Computed values

- ordered Ba0.5Sr0.5ZrO3 (R3m): r2SCAN meta-GGA average electron effective mass 0.54 m_e